DFT results

Within WC, the (100) surface of BaPtNiAl5 (Imm2) (4.1 Å film) (remark: doubtful: it includes the strain energy of another functional's geometry) is found to have a specific surface energy of 1.37 J m⁻².
Within GGA-PBEsol, a neutral Co antisite on the Hf site (CoHf) in Al1 Co1 Hf1 Ir1 (No. 216) (32-atom supercell, elemental reference states) is found to have a defect formation energy of 2.44 eV.
Within HSEsol, Ba1 La1 O4 V1 (No. 63) (remark: doubtful) is found to have a calculated band-gap energy of 0.64 eV.
A Ba-for-Y substitution (BaY) in Cu1 O3 Y1 (No. 62) (1-in-8 replacement) was studied in r2SCAN+D3(BJ)-ATM, where its total magnetization of the cell equals 1 μ_B and its highest spin magnetic moment among all atomic sites equals 0.130 μ_B.
Within HSE06 hybrid DFT, As1 Co1 O6 Sr1 (No. 149) is found to have a formation energy per atom of -1.48 eV per atom.
Within r2SCAN meta-GGA, P substituting for S in CdZn3S2Se2 (P-4m2) (1 in 8) is found to have a calculated widest gap in the density of states around E_F of 1.618 eV and a calculated E_gap (HOMO-LUMO) of 0.000 eV.
Within HSE06 hybrid DFT, an Al6 Co1 Ge2(101̄0) slab (No. 189) (17.2 Å slab) (remark: doubtful: it includes the strain energy of another functional's geometry) is found to have a specific surface energy of 0.82 J m⁻².
Within OFR2, a neutral C interstitial in MgWRh6 (P4/mmm) (32-atom cell) is found to have a density of states within about 0.4 eV of the Fermi energy of 0.722 states/eV per atom.
The (100) surface of Ag4Al5 (P-1) (8.1 Å film) was studied in MACE-MPA-0 (machine-learned potential), where its specific surface energy equals 0.83 J m⁻².
The (010) surface of MgZnTe2 (Pna21) (4.4 Å film) was studied in r2SCAN+D3(BJ)-ATM, where its calculated band-gap energy equals 3.42 eV.
Within HSE06 hybrid DFT, a neutral W antisite on the Si site (WSi) (site 1 of 2) in C5 Si2 Ti2 W1 (No. 160) (simulation box of 40 atoms) (remark: doubtful: the average over energy may be far from the value at the Fermi level itself, and can even change the other way) is found to have a density of states within about 0.4 eV of the Fermi energy of 0.244 states/eV per atom.
A Cr-for-Co substitution (CrCo) in Co1 Sn2 (No. 140) (1-in-8 replacement) was studied in GGA-PBEsol, where its substitutional energy equals 0.81 eV.
Within HSE06 hybrid DFT, a neutral vacant Mo site (VMo) in Mo1 W2 (No. 65) (W-rich environment, 24 atoms per supercell) (remark: doubtful: it includes the strain energy of another functional's geometry) is found to have a defect formation energy of 4.22 eV.
RbKAuAs (Ama2) was studied in vdW-DF3-opt1 (remark: doubtful: it includes the strain energy of another functional's geometry), where its formation energy per atom equals -0.53 eV per atom.
A neutral vacant Ba site (VBa) (12-fold site) in Ba2 Mg1 Sr1 (No. 99) (simulation box of 32 atoms) was studied in GGA-PBEsol, where its density of states within about 0.4 eV of the Fermi energy equals 1.350 states/eV per atom.
The (010) surface of MgNi2As (Cmcm) (9.6 Å film) was studied in r2SCAN meta-GGA, where its work function φ equals 3.74 eV.